Task: estimate the PBEsol result for a neutral aluminum monovacancy (site 1 of 2) in Al3Y2N5 (space group R-3m) (calculated in a cell of 40 atoms) (remark: doubtful: the moment doesn't fit the electron count, so bands are partly filled on this k-mesh).
Answer: calculated widest gap near the Fermi level 0.866 eV and calculated gap between filled and empty levels 0.000 eV

Q: What does r2SCAN give for a PdTe2(10-10) slab (space group P-3m1) (d_slab = 17.7 Å)?
A: The work function is 4.88 eV.

Task: estimate the PBE result for a HgCdS2(110) slab (space group Pmn21) (d_slab = 14.6 Å).
Answer: surface energy 0.24 J/m²

Task: estimate the LDA result for the (100) surface of RuNiGe2 (space group Pmn21) (6.3 Å film) (remark: doubtful: it includes the strain energy of another functional's geometry).
Answer: surface energy 1.96 J/m²

Q: What does PET-MAD-S 1.6 (machine-learned potential) give for a neutral Si vacancy (next to 1 Ge and 3 Si) in Si4Ge3Sn (space group P3m1) (32-atom cell, from the pure elements)?
A: The defect formation energy is 1.05 eV.

Q: What does SevenNet-l3i5 (machine-learned potential) give for a CrWSi4(100) slab (space group C2/m) (d_slab = 11.5 Å)?
A: The surface energy is 1.50 J/m².

Q: What does LDA give for a MoTiN2(10-10) slab (space group P-3m1) (d_slab = 9.8 Å) (remark: doubtful: it includes the strain energy of another functional's geometry)?
A: The surface energy is 2.48 J/m².

Q: What does PBE give for the (100) surface of Zn5S2Se2Te (space group I-4m2) (8.1 Å film)?
A: The surface energy is 0.29 J/m².

Q: What does optB86b-vdW give for a sheet of AlVSe4 (space group P2/m) (1 layer)?
A: The net moment is 0.02 μB per atom.

Q: What does vdW-DF give for a ZnFe2LiAs2(110) slab (space group Pmma) (d_slab = 3.8 Å) (remark: doubtful)?
A: The density of states within about 0.2 eV of the Fermi level is 1.052 states/eV per atom.

Task: estimate the PET-OMat-S (machine-learned potential) result for PbGe5 (space group P21).
Answer: volume 24.1 Å³ per atom

Q: What does LDA give for the (001) surface of rock-salt CsCl (space group Fm-3m) (10.4 Å film)?
A: The ionization potential is 5.91 eV.
Experimentally, CsCl (Pm-3m) has an ionisation energy of 7.71 eV (photoelectric threshold).